Simulation summary

- Mn2AlSb (P21): MACE-MPA-0 (machine-learned potential) E_form 0.0 eV per atom
- Sn3GeSe4, isolated sheet: PBE+SOC (remark: doubtful) ionization potential 4.3 eV